Calculated properties

GGA-PBE gives a sheet of Sc3SbAs2Se3Te6 (remark: doubtful: the cell and its end members may not have kept one structure) a mixing enthalpy ΔH_mix with respect to ScSbSeTe2 and ScAsSeTe2 in the same 2D structure of -1.493 meV/atom.